First-principles data

| Formula | Symmetry | Case | Method | Remark | Isotropic ⁹¹Zr HFCC [MHz] |
|---|---|---|---|---|---|
| monoclinic zirconium(IV) oxide | - | pair made of a Cl substitutional on O and a F interstitial defect, charge +1, spin 1/2, on the O site with 3 Zr at a mean 2.09 Å, about C1 symmetry, nucleus: Zr with 7 O at 2.04 to 2.36 Å and 1 Cl at 2.92 Å, 2.18 Å from the atom with the most spin | DD-PBE0 on HSE06 geometries | this charge is never the stable one; the isotropic part is numerically unsure by about 3 MHz; the isotropic part lacks core polarization | 7.33 |
| hexagonal La2O3 | P-3m1 | Y on La's site next to Zr on La's site, charge 0, spin 1/2, about Cs symmetry, nucleus: Zr with 5 O at 2.06 to 2.13 Å, part of the defect and with the most spin | PBEsol on HSE06 geometries | this charge is never the stable one; the isotropic part is numerically unsure by about 3 MHz; the isotropic part lacks core polarization | -1.03 |
| HfZrO4 | Pc | Al on Hf's site next to Ga on Hf's site, polar orthorhombic phase, Hf and Zr in alternate (001) planes, charge -1, spin 1/2, about C1 symmetry, nucleus: Zr with 7 O at 2.05 to 2.34 Å, 3.5 Å from the atom with the most spin | r2SCAN on HSE06 geometries | this charge is never the stable one; the isotropic part is numerically unsure by about 3 MHz; the isotropic part lacks core polarization; in a test radical the isotropic part was over 25% off the all-electron value | 3.24 |
| monoclinic HfO2 | P21/c | C on O's site next to Zr on Hf's site, charge +1, spin 1/2, on the O site with 3 Hf at a mean 2.08 Å, about C1 symmetry, nucleus: Zr with 6 O at 2.08 to 2.22 Å and 1 C at 2.14 Å, part of the defect, 2.14 Å from the atom with the most spin | r2SCAN on HSE06 geometries | the isotropic part is numerically unsure by about 3 MHz; the isotropic part lacks core polarization; in a test radical the isotropic part was over 25% off the all-electron value | -2.26 |
| α-quartz SiO2 | P3221 | N on O's site next to Zr on Si's site, charge +2, spin 1/2, about C1 symmetry, nucleus: Zr with 6 O at 1.87 to 2.89 Å and 1 N at 2.17 Å, part of the defect, 2.17 Å from the atom with the most spin | r2SCAN on HSE06 geometries | the isotropic part is numerically unsure by about 3 MHz; the isotropic part lacks core polarization; in a test radical the isotropic part was over 25% off the all-electron value | 16.2 |
| aluminium nitride | - | pair made of a Sc substitutional on Al and a Zr substitutional on Al, charge -1, spin 1, about Cs symmetry, nucleus: Zr with 5 N at 2.09 to 2.71 Å, part of the defect and with the most spin | DD-PBE0 on HSE06 geometries | hardly checked against measurements for such a metal; much of the isotropic part may be the PAW potential's error; the isotropic part is numerically unsure by about 3 MHz; the orbital term is left out, and may be large; the isotropic part lacks core polarization | 28.9 |
| ZrSiO4 | I41/amd | F on O's site next to N on O's site, charge -1, spin 1/2, about Cs symmetry, nucleus: Zr with 7 O at 2.15 to 2.32 Å and 1 F at 2.26 Å, with the most spin | DD-PBE0 on HSE06 geometries | hardly checked against measurements for such a metal; this charge is never the stable one; much of the isotropic part may be the PAW potential's error; the isotropic part is numerically unsure by about 3 MHz; the orbital term is left out, and may be large; the isotropic part lacks core polarization | 188 |
| cubic yttrium sesquioxide | - | pair made of a Zr substitutional on Y and an O monovacancy, charge 0, spin 1/2, on the Y site with 6 O at a mean 2.28 Å, about C1 symmetry, nucleus: Zr with 5 O at 2.08 to 2.32 Å, part of the defect and with the most spin | r2SCAN on HSE06 geometries | the isotropic part is numerically unsure by about 3 MHz; the isotropic part lacks core polarization; in a test radical the isotropic part was over 25% off the all-electron value | -15.9 |